DFT results

[the Boltzmann equation for a metal (on r²SCAN's electron-phonon coupling, with PBEsol's spin-orbit correction)] Sc2SbSe (space group R-3m, no. 166), spin-orbit: if heavy: intrinsic (phonon-limited) resistivity ρe-ph at T = 300 K (r²SCAN plus SOC correction, if any) = 31.90 μΩ cm, ρph(300 K) along the best-conducting direction (r2SCAN, SOC-corrected where applicable) = 31.21 μΩ cm, ρ_max/ρ_min over directions (r2SCAN, SOC-corrected where applicable) = 1.07, electron mean free path λ at 300 K (r2SCAN, with any SOC correction) = 5.3 nm, Drude relaxation time at 300 K (r2SCAN, with any spin-orbit correction) = 9.0 fs, r2SCAN square-wire resistivity ρ (w = 8 nm, T = 300 K, any SOC correction included) = 52.7 μΩ cm
[phonons alone in r²SCAN, at 300 K] Pd5CuZn3 (space group P-31m), spin-orbit: if heavy: intrinsic (phonon-limited) resistivity ρe-ph at T = 300 K (r²SCAN plus SOC correction, if any) = 6.29 μΩ cm, electron mean free path λ at 300 K (r2SCAN, with any SOC correction) = 31.9 nm
[the Boltzmann equation for a metal (on r²SCAN's electron-phonon coupling, with PBEsol's spin-orbit correction)] InTe (space group P63/mmc, no. 194), spin-orbit: if heavy: intrinsic (phonon-limited) resistivity ρe-ph at T = 300 K (r²SCAN plus SOC correction, if any) = 29.72 μΩ cm, ρph(300 K) along the best-conducting direction (r2SCAN, SOC-corrected where applicable) = 19.85 μΩ cm, ρ_max/ρ_min over directions (r2SCAN, SOC-corrected where applicable) = 1.99, electron mean free path λ at 300 K (r2SCAN, with any SOC correction) = 7.3 nm, Drude relaxation time at 300 K (r2SCAN, with any spin-orbit correction) = 7.7 fs, r2SCAN square-wire resistivity ρ (w = 8 nm, T = 300 K, any SOC correction included) = 33.0 μΩ cm
[the Boltzmann equation for a metal (on r²SCAN's electron-phonon coupling, with PBEsol's spin-orbit correction)] Rh3AlBi2 (space group P63/mcm, no. 193), spin-orbit: if heavy: intrinsic (phonon-limited) resistivity ρe-ph at T = 300 K (r²SCAN plus SOC correction, if any) = 34.71 μΩ cm, ρph(300 K) along the best-conducting direction (r2SCAN, SOC-corrected where applicable) = 15.24 μΩ cm, ρ_max/ρ_min over directions (r2SCAN, SOC-corrected where applicable) = 6.31, electron mean free path λ at 300 K (r2SCAN, with any SOC correction) = 6.4 nm, Drude relaxation time at 300 K (r2SCAN, with any spin-orbit correction) = 10.3 fs, r2SCAN square-wire resistivity ρ (w = 8 nm, T = 300 K, any SOC correction included) = 20.4 μΩ cm
[phonons alone in r²SCAN, at 300 K] ScMgGaAl5 (space group P4/mmm, no. 123), spin-orbit: if heavy: intrinsic (phonon-limited) resistivity ρe-ph at T = 300 K (r²SCAN plus SOC correction, if any) = 9.12 μΩ cm, electron mean free path λ at 300 K (r2SCAN, with any SOC correction) = 13.8 nm
[the Boltzmann equation for a metal (on r²SCAN's electron-phonon coupling, with PBEsol's spin-orbit correction)] BaAu2 (space group P6/mmm, no. 191), spin-orbit: if heavy: intrinsic (phonon-limited) resistivity ρe-ph at T = 300 K (r²SCAN plus SOC correction, if any) = 20.08 μΩ cm, ρph(300 K) along the best-conducting direction (r2SCAN, SOC-corrected where applicable) = 16.71 μΩ cm, ρ_max/ρ_min over directions (r2SCAN, SOC-corrected where applicable) = 2.01, electron mean free path λ at 300 K (r2SCAN, with any SOC correction) = 12.4 nm, Drude relaxation time at 300 K (r2SCAN, with any spin-orbit correction) = 14.4 fs, r2SCAN square-wire resistivity ρ (w = 8 nm, T = 300 K, any SOC correction included) = 34.1 μΩ cm
[the Boltzmann equation for a metal (on r²SCAN's electron-phonon coupling, with PBEsol's spin-orbit correction)] HfZnAl2 (space group P4/mmm, no. 123), spin-orbit: if heavy: intrinsic (phonon-limited) resistivity ρe-ph at T = 300 K (r²SCAN plus SOC correction, if any) = 6.54 μΩ cm, ρph(300 K) along the best-conducting direction (r2SCAN, SOC-corrected where applicable) = 5.80 μΩ cm, ρ_max/ρ_min over directions (r2SCAN, SOC-corrected where applicable) = 1.21, electron mean free path λ at 300 K (r2SCAN, with any SOC correction) = 22.8 nm, Drude relaxation time at 300 K (r2SCAN, with any spin-orbit correction) = 21.9 fs, r2SCAN square-wire resistivity ρ (w = 8 nm, T = 300 K, any SOC correction included) = 24.0 μΩ cm
[phonons alone in r²SCAN, at 300 K] NiZnAl4 (space group P4/nbm, no. 125), spin-orbit: if heavy: intrinsic (phonon-limited) resistivity ρe-ph at T = 300 K (r²SCAN plus SOC correction, if any) = 9.98 μΩ cm, electron mean free path λ at 300 K (r2SCAN, with any SOC correction) = 10.4 nm
[phonons alone in r²SCAN, at 300 K] Li3Pd4Al (space group Im-3m), spin-orbit: if heavy: intrinsic (phonon-limited) resistivity ρe-ph at T = 300 K (r²SCAN plus SOC correction, if any) = 6.18 μΩ cm, electron mean free path λ at 300 K (r2SCAN, with any SOC correction) = 22.3 nm
[phonons alone in r²SCAN, at 300 K] TiMoN2 (space group Pmmn, no. 59), spin-orbit: if heavy: intrinsic (phonon-limited) resistivity ρe-ph at T = 300 K (r²SCAN plus SOC correction, if any) = 26.48 μΩ cm, electron mean free path λ at 300 K (r2SCAN, with any SOC correction) = 14.7 nm
[phonons alone in r²SCAN, at 300 K] Ca2Sc3N4 (space group R-3m, no. 166), spin-orbit: if heavy: intrinsic (phonon-limited) resistivity ρe-ph at T = 300 K (r²SCAN plus SOC correction, if any) = 6.68 μΩ cm, electron mean free path λ at 300 K (r2SCAN, with any SOC correction) = 100.5 nm
[the Boltzmann equation for a metal (on r²SCAN's electron-phonon coupling, with PBEsol's spin-orbit correction)] Mo3P2Te2 (space group R3m), spin-orbit: if heavy: intrinsic (phonon-limited) resistivity ρe-ph at T = 300 K (r²SCAN plus SOC correction, if any) = 39.99 μΩ cm, ρph(300 K) along the most conductive axis = 26.80 μΩ cm, electrical resistivity anisotropy ratio (max/min) = 93.25, electron mean free path λ at 300 K (r2SCAN, with any SOC correction) = 7.0 nm, Drude relaxation time at 300 K (r2SCAN, with any spin-orbit correction) = 16.1 fs, r2SCAN square-wire resistivity ρ (w = 8 nm, T = 300 K, any SOC correction included) = 40.6 μΩ cm
[phonons alone in r²SCAN, at 300 K] Ca2NiCuH6 (space group Fm-3m), spin-orbit: if heavy: intrinsic (phonon-limited) resistivity ρe-ph at T = 300 K (r²SCAN plus SOC correction, if any) = 6.43 μΩ cm, electron mean free path λ at 300 K (r2SCAN, with any SOC correction) = 31.0 nm
[the Boltzmann equation for a metal (on r²SCAN's electron-phonon coupling, with PBEsol's spin-orbit correction)] NbSn (space group P6/mmm, no. 191), spin-orbit: if heavy: intrinsic (phonon-limited) resistivity ρe-ph at T = 300 K (r²SCAN plus SOC correction, if any) = 46.97 μΩ cm, ρph(300 K) along the most conductive axis = 35.15 μΩ cm, electrical resistivity anisotropy ratio (max/min) = 4.08, electron mean free path λ at 300 K (r2SCAN, with any SOC correction) = 4.6 nm, Drude relaxation time at 300 K (r2SCAN, with any spin-orbit correction) = 10.1 fs
[the Boltzmann equation for a metal (on r²SCAN's electron-phonon coupling, with PBEsol's spin-orbit correction)] Na2LuIn3Te6 (space group P-3m1, no. 164), spin-orbit: if heavy: intrinsic (phonon-limited) resistivity ρe-ph at T = 300 K (r²SCAN plus SOC correction, if any) = 71.29 μΩ cm, ρph(300 K) along the most conductive axis = 47.91 μΩ cm, electrical resistivity anisotropy ratio (max/min) = 61.48, electron mean free path λ at 300 K (r2SCAN, with any SOC correction) = 8.9 nm, Drude relaxation time at 300 K (r2SCAN, with any spin-orbit correction) = 9.5 fs, r2SCAN square-wire resistivity ρ (w = 8 nm, T = 300 K, any SOC correction included) = 72.0 μΩ cm
[phonons alone in r²SCAN, at 300 K] Zr2BS (space group P63/mmc), spin-orbit: if heavy: intrinsic (phonon-limited) resistivity ρe-ph at T = 300 K (r²SCAN plus SOC correction, if any) = 27.69 μΩ cm, electron mean free path λ at 300 K (r2SCAN, with any SOC correction) = 5.9 nm
[the Boltzmann equation for a metal (on r²SCAN's electron-phonon coupling, with PBEsol's spin-orbit correction)] LuPd2Ag2 (space group Cmmm), spin-orbit: if heavy: intrinsic (phonon-limited) resistivity ρe-ph at T = 300 K (r²SCAN plus SOC correction, if any) = 6.86 μΩ cm, ρph(300 K) along the best-conducting direction (r2SCAN, SOC-corrected where applicable) = 4.68 μΩ cm, ρ_max/ρ_min over directions (r2SCAN, SOC-corrected where applicable) = 2.27, electron mean free path λ at 300 K (r2SCAN, with any SOC correction) = 41.3 nm, Drude relaxation time at 300 K (r2SCAN, with any spin-orbit correction) = 46.5 fs, r2SCAN square-wire resistivity ρ (w = 8 nm, T = 300 K, any SOC correction included) = 16.3 μΩ cm
[the Boltzmann equation for a metal (on r²SCAN's electron-phonon coupling, with PBEsol's spin-orbit correction)] LuScPd4Ag4 (space group Amm2, no. 38), spin-orbit: if heavy: intrinsic (phonon-limited) resistivity ρe-ph at T = 300 K (r²SCAN plus SOC correction, if any) = 7.53 μΩ cm, ρph(300 K) along the best-conducting direction (r2SCAN, SOC-corrected where applicable) = 5.00 μΩ cm, ρ_max/ρ_min over directions (r2SCAN, SOC-corrected where applicable) = 2.56, electron mean free path λ at 300 K (r2SCAN, with any SOC correction) = 37.7 nm, Drude relaxation time at 300 K (r2SCAN, with any spin-orbit correction) = 45.8 fs, r2SCAN square-wire resistivity ρ (w = 8 nm, T = 300 K, any SOC correction included) = 16.8 μΩ cm
[phonons alone in r²SCAN, at 300 K] Li5B4 (space group P-3m1), spin-orbit: if heavy: intrinsic (phonon-limited) resistivity ρe-ph at T = 300 K (r²SCAN plus SOC correction, if any) = 13.67 μΩ cm, electron mean free path λ at 300 K (r2SCAN, with any SOC correction) = 13.1 nm
[phonons alone in r²SCAN, at 300 K] Sc2SeS (space group P63/mmc, no. 194), spin-orbit: if heavy: intrinsic (phonon-limited) resistivity ρe-ph at T = 300 K (r²SCAN plus SOC correction, if any) = 43.00 μΩ cm, electron mean free path λ at 300 K (r2SCAN, with any SOC correction) = 7.8 nm
[the Boltzmann equation for a metal (on r²SCAN's electron-phonon coupling, with PBEsol's spin-orbit correction)] TiTa5Re4 (space group P4/mmm), spin-orbit: if heavy: intrinsic (phonon-limited) resistivity ρe-ph at T = 300 K (r²SCAN plus SOC correction, if any) = 8.04 μΩ cm, ρph(300 K) along the most conductive axis = 6.11 μΩ cm, electrical resistivity anisotropy ratio (max/min) = 3.60, electron mean free path λ at 300 K (r2SCAN, with any SOC correction) = 20.3 nm, Drude relaxation time at 300 K (r2SCAN, with any spin-orbit correction) = 28.3 fs, r2SCAN square-wire resistivity ρ (w = 8 nm, T = 300 K, any SOC correction included) = 20.0 μΩ cm
[phonons alone in r²SCAN, at 300 K] LaZn2Al2 (space group I4/mmm), spin-orbit: if heavy: intrinsic (phonon-limited) resistivity ρe-ph at T = 300 K (r²SCAN plus SOC correction, if any) = 13.80 μΩ cm, electronic mean free path ℓ at T = 300 K = 13.4 nm
[phonons alone in r²SCAN, at 300 K] Ni2GaAl (space group P-6m2, no. 187), spin-orbit: if heavy: intrinsic (phonon-limited) resistivity ρe-ph at T = 300 K (r²SCAN plus SOC correction, if any) = 7.66 μΩ cm, electron mean free path λ at 300 K (r2SCAN, with any SOC correction) = 16.5 nm
[phonons alone in r²SCAN, at 300 K] Li2La3Se4 (space group R-3m), spin-orbit: if heavy: intrinsic (phonon-limited) resistivity ρe-ph at T = 300 K (r²SCAN plus SOC correction, if any) = 71.58 μΩ cm, electron mean free path λ at 300 K (r2SCAN, with any SOC correction) = 3.2 nm
[the Boltzmann equation for a metal (on r²SCAN's electron-phonon coupling, with PBEsol's spin-orbit correction)] AcMg2Si2 (space group P4/mmm, no. 123), spin-orbit: if heavy: intrinsic (phonon-limited) resistivity ρe-ph at T = 300 K (r²SCAN plus SOC correction, if any) = 21.00 μΩ cm, ρph(300 K) along the best-conducting direction (r2SCAN, SOC-corrected where applicable) = 17.70 μΩ cm, ρ_max/ρ_min over directions (r2SCAN, SOC-corrected where applicable) = 1.89, electron mean free path λ at 300 K (r2SCAN, with any SOC correction) = 11.8 nm, Drude relaxation time at 300 K (r2SCAN, with any spin-orbit correction) = 15.4 fs, r2SCAN square-wire resistivity ρ (w = 8 nm, T = 300 K, any SOC correction included) = 43.4 μΩ cm
[phonons alone in r²SCAN, at 300 K] MgAg3 (space group Pmmn, no. 59), spin-orbit: if heavy: intrinsic (phonon-limited) resistivity ρe-ph at T = 300 K (r²SCAN plus SOC correction, if any) = 3.41 μΩ cm, electron mean free path λ at 300 K (r2SCAN, with any SOC correction) = 31.2 nm
[the Boltzmann equation for a metal (on r²SCAN's electron-phonon coupling, with PBEsol's spin-orbit correction)] HfOs (space group Pm-3m), spin-orbit: if heavy: intrinsic (phonon-limited) resistivity ρe-ph at T = 300 K (r²SCAN plus SOC correction, if any) = 4.64 μΩ cm, ρph(300 K) along the best-conducting direction (r2SCAN, SOC-corrected where applicable) = 4.64 μΩ cm, ρ_max/ρ_min over directions (r2SCAN, SOC-corrected where applicable) = 1.00, electron mean free path λ at 300 K (r2SCAN, with any SOC correction) = 78.4 nm, Drude relaxation time at 300 K = 76.4 fs, r2SCAN square-wire resistivity ρ (w = 8 nm, T = 300 K, any SOC correction included) = 37.8 μΩ cm
[the Boltzmann equation for a metal (on r²SCAN's electron-phonon coupling, with PBEsol's spin-orbit correction)] Y4Sb3Te5 (space group P-4m2, no. 115), spin-orbit: if heavy: intrinsic (phonon-limited) resistivity ρe-ph at T = 300 K (r²SCAN plus SOC correction, if any) = 24.98 μΩ cm, ρph(300 K) along the most conductive axis = 16.68 μΩ cm, electrical resistivity anisotropy ratio (max/min) = 390.51, electron mean free path λ at 300 K (r2SCAN, with any SOC correction) = 11.5 nm, Drude relaxation time at 300 K (r2SCAN, with any spin-orbit correction) = 9.0 fs, r2SCAN square-wire resistivity ρ (w = 8 nm, T = 300 K, any SOC correction included) = 45.1 μΩ cm
[phonons alone in r²SCAN, at 300 K] Ti2AlC MAX phase, spin-orbit: if heavy: intrinsic (phonon-limited) resistivity ρe-ph at T = 300 K (r²SCAN plus SOC correction, if any) = 11.24 μΩ cm, electron mean free path λ at 300 K (r2SCAN, with any SOC correction) = 15.6 nm
[phonons alone in r²SCAN, at 300 K] rock-salt ZrN (space group Fm-3m), spin-orbit: if heavy: intrinsic (phonon-limited) resistivity ρe-ph at T = 300 K (r²SCAN plus SOC correction, if any) = 14.20 μΩ cm, electron mean free path λ at 300 K (r2SCAN, with any SOC correction) = 4.8 nm
[phonons alone in r²SCAN, at 300 K] ZrTi2GeN (space group Cmcm, no. 63), spin-orbit: if heavy: intrinsic (phonon-limited) resistivity ρe-ph at T = 300 K (r²SCAN plus SOC correction, if any) = 28.09 μΩ cm, electron mean free path λ at 300 K (r2SCAN, with any SOC correction) = 7.1 nm
[the Boltzmann equation for a metal (on r²SCAN's electron-phonon coupling, with PBEsol's spin-orbit correction)] AcCdGa3 (space group I-4m2, no. 119), spin-orbit: if heavy: intrinsic (phonon-limited) resistivity ρe-ph at T = 300 K (r²SCAN plus SOC correction, if any) = 28.09 μΩ cm, ρph(300 K) along the best-conducting direction (r2SCAN, SOC-corrected where applicable) = 24.73 μΩ cm, ρ_max/ρ_min over directions (r2SCAN, SOC-corrected where applicable) = 1.56, electron mean free path λ at 300 K (r2SCAN, with any SOC correction) = 12.6 nm, Drude relaxation time at 300 K = 15.1 fs, r2SCAN square-wire resistivity ρ (w = 8 nm, T = 300 K, any SOC correction included) = 62.8 μΩ cm